trigonal Hf3S2Se3Te (space group P3m1, no. 156), neutral Va_Te, vs. pure elements, 36 atoms/cell by LAK (remark: doubtful: it includes the strain energy of another functional's geometry) => defect formation energy 2.2 eV
trigonal NbMoS2Se2 (space group P3m1, no. 156), neutral F_i, biaxially strained by -0.8% in the (0001) plane, supercell of 24 atoms, pure-element chemical potentials by PBE+D3(BJ) => defect formation energy -0.4 eV
InAlP2 (space group Pmc21), neutral Al-on-In antisite, 32-atom cell, from the pure elements by GGA-PBEsol => defect formation energy -0.7 eV
orthorhombic ordered Hf0.25Ti1.75N (space group Amm2, no. 38), neutral Va_Ti (site 3 of 4), vs. pure elements, 24 atoms/cell by GGA-PBEsol => defect formation energy 4.2 eV
V2FePd (space group P4/mmm), neutral V-on-Fe antisite, 32-atom cell, from the pure elements by GGA-PBE => defect formation energy 0.6 eV
trigonal ordered Ge0.5Si2Sn0.5C2 (space group P3m1, no. 156), neutral Va_Si (site 3 of 4), vs. pure elements, 30 atoms/cell by r2SCAN+rVV10 (remark: doubtful: it includes the strain energy of another functional's geometry) => defect formation energy 4.2 eV
trigonal Ti3CN2 (space group P-3m1, no. 164), neutral Va_N, vs. pure elements, 24 atoms/cell by GGA-PBE => defect formation energy 2.5 eV
YCI, neutral Y_I in a sheet, vs. pure elements, 24 atoms/cell by GGA-PBEsol => defect formation energy 4.6 eV
rhombohedral ordered Al0.5In1.5O3 (space group R3, no. 146), neutral H_i, vs. pure elements, 40 atoms/cell by rev-vdW-DF2 (remark: doubtful: it includes the strain energy of another functional's geometry) => defect formation energy 0.9 eV
tetragonal CuPt (space group P4/mmm, no. 123), neutral Va_Pt (next to 4 Cu and 8 Pt), supercell of 24 atoms, under platinum-rich conditions by GGA-PBE => defect formation energy 1.1 eV
KAuCl4 (space group P21/c), neutral Cl vacancy (site 2 of 4), 24-atom cell, from the pure elements by PET-OMat-S (machine-learned potential) => defect formation energy 1.7 eV
trigonal Zn6S5Se (space group P3m1, no. 156), neutral Va_S (site 2 of 5), vs. pure elements, 36 atoms/cell by GGA-PBEsol => defect formation energy 3.7 eV